Simulation summary

DFT (PBEsol) predicts that the (11-20) surface plane of MgAl2Si2 (magnesium aluminum silicide) (space group P-3m1) (8.1 Å film) has a computed energy band gap of 0.00 eV.

HSE06@PBE gives GeNNaO (space group Pca2_1) a computed energy band gap of 4.37 eV.

HSE06 hybrid DFT gives a 2D sheet of antimony(III) telluride (space group R-3m) (2 layers) a computed energy band gap of 0.60 eV. Experiment gives bulk Sb2Te3 (tetradymite, R-3m) a band gap of 0.3 eV (298 K).

HSE06 hybrid DFT gives SeTe5(100) surface (space group C2) (11.8 Å film) a computed energy band gap of 1.08 eV.